Calculated properties

At the r²SCAN level, RbReN2 (No. 227) shows an energy of formation of -0.3 eV per atom.

According to r²SCAN, NaDyF4 (No. 62) has an energy of formation of -4.0 eV per atom.

At the r²SCAN+rVV10 level, Tl2PdAs2Se5 (No. 15) shows an energy of formation of -0.3 eV per atom.

According to HSE06+D3, Mg2GeS3 (P21/c) has an energy of formation of -1.2 eV per atom.

At the r²SCAN level, AcPtSb (No. 194) shows an energy of formation of -1.3 eV per atom.

At the r²SCAN level, Hg2MnTe3 (Imm2) shows an energy of formation of -0.3 eV per atom.

At the r²SCAN+U level, NiO (P-3m1) shows an energy of formation of -1.0 eV per atom. Measurements on NiO (rocksalt, Fm-3m) find a formation enthalpy of -239.7 kJ/mol, or -1.242 eV/atom (298 K).

At the r²SCAN level, tungsten phosphide (No. 187) shows an energy of formation of -0.4 eV per atom.

At the r²SCAN+rVV10 level, SrPt (No. 194) shows an energy of formation of -0.8 eV per atom.

According to HSE06, Zr2Ta2O9 (No. 6) has an energy of formation of -3.2 eV per atom.

At the r²SCAN level, SmNiP (P63/mmc) shows an energy of formation of -1.3 eV per atom.

According to r²SCAN0, Rb3ReO5 (No. 4) has an energy of formation of -1.8 eV per atom.

According to r²SCAN, Hf4TaN5 (I4/m) has an energy of formation of -1.7 eV per atom.

At the r²SCAN level, ScRu2Ge2 (Pbcm) shows an energy of formation of -0.6 eV per atom.

According to r²SCAN, β-iron monoboride (No. 62) has an energy of formation of -0.2 eV per atom. In the lab, FeB (Pnma) shows a formation enthalpy of -71.13 kJ/mol (298 K).

According to r²SCAN+rVV10, CsPrGaPS2 (C2/m) has an energy of formation of -1.4 eV per atom.

According to r²SCAN+rVV10, BaSn7S8 (No. 146) has an energy of formation of -0.7 eV per atom.

According to r²SCAN, TiC2 (C2/c) has an energy of formation of 0.0 eV per atom.

According to r²SCAN, LaInP2S6 (No. 4) has an energy of formation of -0.9 eV per atom.

At the r²SCAN level, Ag3Zn5Al3 (P3m1) shows an energy of formation of 0.1 eV per atom.

According to r²SCAN, Sr4Ta3VO12 (No. 148) has an energy of formation of -3.2 eV per atom.

According to HSE06, Cs2Zn3Sn2 (No. 199) has an energy of formation of -0.1 eV per atom.

According to HSE06, KMgAlAs2 (No. 66) has an energy of formation of -0.7 eV per atom.

According to r²SCAN, CsNiTe (No. 62) has an energy of formation of -0.6 eV per atom.